Simulation summary

pair of neutral He and Ca atoms in vacuum, lowest electronic state found, head-on collision, vs. center-of-mass energy | scalar-relativistic Hartree-Fock (remark: not checked against measurements) | r_min at 1 eV: 1.960 Å | r_min at 3 eV: 1.537 Å | r_min at 10 eV: 1.191 Å | r_min at 30 eV: 0.871 Å | r_min at 100 eV: 0.560 Å | r_min at 300 eV: 0.3678 Å
pair of neutral B and Lu atoms in vacuum, lowest electronic state found, head-on collision, vs. center-of-mass energy | scalar-relativistic r2SCAN (remark: not checked against measurements) | r_min at 1000 eV: 0.410 Å | r_min at 3000 eV: 0.2674 Å
an isolated pair of neutral Y and Mo atoms, lowest electronic state found, head-on collision, by centre-of-mass energy | scalar-relativistic r2SCAN (remark: not checked against measurements) | r_min at 1 eV: 1.844 Å | r_min at 3 eV: 1.749 Å | r_min at 10 eV: 1.581 Å | r_min at 30 eV: 1.385 Å | r_min at 100 eV: 1.138 Å | r_min at 300 eV: 0.907 Å
an isolated pair of neutral Ca and Os atoms, lowest electronic state found, head-on collision, by centre-of-mass energy | scalar-relativistic Hartree-Fock (remark: not checked against measurements; lacks spin-orbit coupling, which matters here) | r_min at 3 eV: 2.041 Å | r_min at 10 eV: 1.636 Å | r_min at 30 eV: 1.358 Å | r_min at 100 eV: 1.080 Å
pair of neutral Y and Bi atoms in vacuum, lowest electronic state found, head-on collision, vs. center-of-mass energy | scalar-relativistic CCSD(T) (remark: not checked against measurements) | r_min at 300 eV: 1.000 Å | r_min at 1000 eV: 0.742 Å | r_min at 3000 eV: 0.538 Å
pair of neutral Cl and Ba atoms in vacuum, lowest electronic state found, head-on collision, vs. center-of-mass energy | scalar-relativistic CCSD(T) (remark: not checked against measurements) | r_min at 1000 eV: 0.593 Å | r_min at 3000 eV: 0.4019 Å
pair of neutral Se and Os atoms in vacuum, lowest electronic state found, head-on collision, vs. center-of-mass energy | scalar-relativistic ωB97M-V (remark: not checked against measurements; lacks spin-orbit coupling, which matters here) | r_min at 1 eV: 1.775 Å | r_min at 3 eV: 1.711 Å | r_min at 10 eV: 1.574 Å | r_min at 30 eV: 1.391 Å | r_min at 100 eV: 1.150 Å
pair of neutral B and N atoms in vacuum, lowest electronic state found, head-on collision, vs. center-of-mass energy | scalar-relativistic MP2 (remark: not checked against measurements; less sure, as one determinant describes the pair poorly) | r_min at 1000 eV: 0.1889 Å
pair of neutral In and W atoms in vacuum, lowest electronic state found, head-on collision, vs. center-of-mass energy | scalar-relativistic CCSD(T) (remark: not checked against measurements; lacks spin-orbit coupling, which matters here; less sure, as one determinant describes the pair poorly) | r_min at 10 eV: 1.792 Å
pair of neutral Cu and As atoms in vacuum, lowest electronic state found, head-on collision, vs. center-of-mass energy | scalar-relativistic LDA (remark: not checked against measurements) | r_min at 1000 eV: 0.567 Å | r_min at 3000 eV: 0.3956 Å
pair of neutral H and Ba atoms in vacuum, lowest electronic state found, head-on collision, vs. center-of-mass energy | scalar-relativistic LDA (remark: not checked against measurements) | r_min at 1000 eV: 0.2155 Å | r_min at 3000 eV: 0.115 Å
an isolated pair of neutral Rb and Hg atoms, lowest electronic state found, head-on collision, by centre-of-mass energy | scalar-relativistic r2SCAN (remark: not checked against measurements) | r_min at 1000 eV: 0.719 Å | r_min at 3000 eV: 0.523 Å
pair of neutral C and In atoms in vacuum, lowest electronic state found, head-on collision, vs. center-of-mass energy | scalar-relativistic CCSD(T) (remark: not checked against measurements) | r_min at 1 eV: 1.615 Å | r_min at 3 eV: 1.518 Å | r_min at 10 eV: 1.334 Å | r_min at 30 eV: 1.107 Å | r_min at 100 eV: 0.842 Å | r_min at 300 eV: 0.630 Å
pair of neutral Zn and Ag atoms in vacuum, lowest electronic state found, head-on collision, vs. center-of-mass energy | scalar-relativistic MP2 (remark: not checked against measurements) | r_min at 1 eV: 1.967 Å | r_min at 3 eV: 1.814 Å | r_min at 10 eV: 1.591 Å | r_min at 30 eV: 1.361 Å | r_min at 100 eV: 1.101 Å
an isolated pair of neutral Cl and Tc atoms, lowest electronic state found, head-on collision, by centre-of-mass energy | scalar-relativistic PBE0 (remark: not checked against measurements) | r_min at 1 eV: 1.696 Å | r_min at 3 eV: 1.632 Å | r_min at 10 eV: 1.486 Å | r_min at 30 eV: 1.278 Å | r_min at 100 eV: 1.019 Å | r_min at 300 eV: 0.794 Å
pair of neutral Ti and Y atoms in vacuum, lowest electronic state found, head-on collision, vs. center-of-mass energy | scalar-relativistic MP2 (remark: not checked against measurements; far from CCSD(T), as second order isn't enough) | r_min at 10 eV: 1.514 Å | r_min at 30 eV: 1.305 Å
pair of neutral Nb and Ba atoms in vacuum, lowest electronic state found, head-on collision, vs. center-of-mass energy | scalar-relativistic MP2 (remark: not checked against measurements) | r_min at 1 eV: 2.081 Å | r_min at 3 eV: 1.966 Å | r_min at 10 eV: 1.768 Å | r_min at 30 eV: 1.537 Å | r_min at 100 eV: 1.250 Å | r_min at 300 eV: 0.977 Å
an isolated pair of neutral Na and Cu atoms, lowest electronic state found, head-on collision, by centre-of-mass energy | scalar-relativistic CCSD(T) (remark: not checked against measurements) | r_min at 1 eV: 1.715 Å | r_min at 3 eV: 1.566 Å | r_min at 10 eV: 1.328 Å | r_min at 100 eV: 0.860 Å | r_min at 300 eV: 0.635 Å | r_min at 1000 eV: 0.4262 Å
an isolated pair of neutral Rb and Cs atoms, lowest electronic state found, head-on collision, by centre-of-mass energy | scalar-relativistic Hartree-Fock (remark: not checked against measurements) | r_min at 1 eV: 3.179 Å | r_min at 3 eV: 2.607 Å | r_min at 10 eV: 2.119 Å | r_min at 30 eV: 1.722 Å | r_min at 100 eV: 1.310 Å | r_min at 300 eV: 0.981 Å
pair of neutral Br and Nb atoms in vacuum, lowest electronic state found, head-on collision, vs. center-of-mass energy | scalar-relativistic CCSD(T) (remark: not checked against measurements) | r_min at 30 eV: 1.418 Å | r_min at 100 eV: 1.143 Å | r_min at 300 eV: 0.881 Å | r_min at 1000 eV: 0.630 Å | r_min at 3000 eV: 0.4532 Å
an isolated pair of neutral Xe and Pb atoms, lowest electronic state found, head-on collision, by centre-of-mass energy | scalar-relativistic ωB97M-V (remark: not checked against measurements; lacks spin-orbit coupling, which matters here) | r_min at 1 eV: 2.610 Å | r_min at 3 eV: 2.341 Å | r_min at 10 eV: 2.005 Å | r_min at 30 eV: 1.682 Å | r_min at 100 eV: 1.340 Å
pair of neutral Zn and Te atoms in vacuum, lowest electronic state found, head-on collision, vs. center-of-mass energy | scalar-relativistic Hartree-Fock (remark: not checked against measurements) | r_min at 1000 eV: 0.641 Å | r_min at 3000 eV: 0.4592 Å
pair of neutral Li and Mo atoms in vacuum, lowest electronic state found, head-on collision, vs. center-of-mass energy | scalar-relativistic Hartree-Fock (remark: not checked against measurements) | r_min at 1000 eV: 0.3172 Å | r_min at 3000 eV: 0.1824 Å
pair of neutral Si and Ru atoms in vacuum, lowest electronic state found, head-on collision, vs. center-of-mass energy | scalar-relativistic ωB97M-V (remark: not checked against measurements) | r_min at 1 eV: 1.612 Å | r_min at 3 eV: 1.550 Å | r_min at 10 eV: 1.413 Å | r_min at 30 eV: 1.229 Å | r_min at 100 eV: 0.994 Å | r_min at 300 eV: 0.762 Å
pair of neutral P and Nb atoms in vacuum, lowest electronic state found, head-on collision, vs. center-of-mass energy | scalar-relativistic MP2 (remark: not checked against measurements; less sure, as one determinant describes the pair poorly) | r_min at 30 eV: 1.278 Å
an isolated pair of neutral Pd and Lu atoms, lowest electronic state found, head-on collision, by centre-of-mass energy | scalar-relativistic PBE0 (remark: not checked against measurements) | r_min at 1000 eV: 0.713 Å | r_min at 3000 eV: 0.527 Å
isolated neutral O–O atom pair, lowest electronic state found, head-on collision, vs. center-of-mass energy | scalar-relativistic r2SCAN (remark: not checked against measurements; the basis may hold a barely bound electron too tightly) | r_min at 30 eV: 0.722 Å
pair of neutral S and Co atoms in vacuum, lowest electronic state found, head-on collision, vs. center-of-mass energy | scalar-relativistic ωB97M-V (remark: not checked against measurements) | r_min at 1 eV: 1.530 Å | r_min at 3 eV: 1.466 Å | r_min at 10 eV: 1.326 Å | r_min at 30 eV: 1.122 Å | r_min at 100 eV: 0.879 Å | r_min at 300 eV: 0.685 Å
isolated neutral P–P atom pair, lowest electronic state found, head-on collision, vs. center-of-mass energy | scalar-relativistic MP2 (remark: not checked against measurements) | r_min at 1 eV: 1.487 Å | r_min at 3 eV: 1.441 Å | r_min at 10 eV: 1.331 Å | r_min at 30 eV: 1.157 Å | r_min at 100 eV: 0.878 Å | r_min at 300 eV: 0.626 Å
pair of neutral C and Rh atoms in vacuum, lowest electronic state found, head-on collision, vs. center-of-mass energy | scalar-relativistic MP2 (remark: not checked against measurements) | r_min at 3000 eV: 0.2617 Å
pair of neutral Co and Ta atoms in vacuum, lowest electronic state found, head-on collision, vs. center-of-mass energy | scalar-relativistic Hartree-Fock (remark: not checked against measurements; lacks spin-orbit coupling, which matters here) | r_min at 3 eV: 1.975 Å | r_min at 10 eV: 1.618 Å | r_min at 30 eV: 1.311 Å | r_min at 100 eV: 1.054 Å
pair of neutral Ni and Tl atoms in vacuum, lowest electronic state found, head-on collision, vs. center-of-mass energy | scalar-relativistic MP2 (remark: not checked against measurements; lacks spin-orbit coupling, which matters here) | r_min at 30 eV: 1.393 Å | r_min at 100 eV: 1.138 Å